Computed values

formula	space group	system	measured	theory	remark	result
purple plague (AuAl₂)	-	-	resistivity = 7.9 μΩ cm (face-centred cubic)	the Boltzmann equation for a metal (on r²SCAN's electron-phonon coupling, with PBEsol's spin-orbit correction)	-	mean free path of electrons at 300 K 16.8 nm; phonon-limited resistivity at 300 K 7.16 μΩ cm; resistivity at 300 K of a square wire 8 nm wide in r2SCAN, with any correction for spin-orbit coupling 17.5 μΩ cm; Drude lifetime of the electrons at 300 K in r2SCAN, with any correction for spin-orbit coupling 13.8 fs; ratio of the highest to the lowest resistivity by direction in r2SCAN, with any correction for spin-orbit coupling 1.00; phonon-limited resistivity at 300 K along the best direction in r2SCAN, with any correction for spin-orbit coupling 7.16 μΩ cm
Lu₂CoAl₃	P6₃/mmc	-	-	DFT (r2SCAN)	-	magnetic moment 0.00 μB per atom
NiGeF₆	R-3	-	-	r²SCAN+U	-	magnetic moment 0.00 μB per atom
Ho₃ScO₆	R-3	-	-	hybrid DFT (HSE06)	4f levels left out	theoretical least direct gap 6.14 eV
ScAl₇N₈	Cm	-	-	r²SCAN+rVV10	-	bulk modulus 201 GPa
YZnSn	P63/mmc	wavelength: 633, thickness: 10	-	r²SCAN+rVV10	-	yellowness b* 1; chroma C* 5; share of sunlight that a flat surface absorbs 48 %; transmittance of daylight through a film 10 nm thick 21 %; width of the hyperbolic range of photon energy 0.02 eV; contrast of the reflectance between polarisations at 633 nm 9 points
Rb₂Sn₂S₃	P2₁/c	-	-	r²SCAN+rVV10	-	shear modulus 9 GPa; Young's modulus 23 GPa
AgCdAlTe3	I-42d	-	-	DFT (r2SCAN)	-	magnetic moment 0.00 μB per atom
Ti₃CrAl₂	P-3m1	-	-	DFT (r2SCAN)	-	density 4.37 g/cm³; energy above competing phases 54 meV/atom; cohesive energy 4.40 eV/atom
Nb₂NiSi₂	P4/mbm	(111) surface, spin-paired calculation	-	DFT (r2SCAN)	-	work function 4.33 eV
Mg₂CdTe₃	Cc	-	-	hybrid DFT (HSE06)	-	theoretical least direct gap 2.65 eV
alpha-AgSbS2	C2/c	(101) surface	-	r²SCAN+rVV10	-	ionization energy 5.17 eV
Hf2In4C5	R-3m	-	-	DFT (r2SCAN)	-	volume 15.1 Å³ per atom
Ca₃Se₂S	Cc	temperature: 300	-	Boltzmann equation in the hybrid HSE06	-	mean lattice thermal conductivity at 300 K by the Boltzmann equation in HSE06 3.90 W/(m K); lattice thermal conductivity in its worst direction at 300 K by the Boltzmann equation in HSE06 3.58 W/(m K); ratio of the best direction's lattice thermal conductivity to the worst's at 300 K by the Boltzmann equation in HSE06 1.15; mean width of the phonons, as a share of their frequency, at 300 K by the Boltzmann equation in HSE06 1.41 %
Fe₂Rh₅Si	P4/mmm	-	-	DFT (r2SCAN)	-	bulk modulus 208 GPa
Mg₄ZnO₅	C2/m	-	-	DFT (r2SCAN)	-	shear modulus 119 GPa; Young's modulus 291 GPa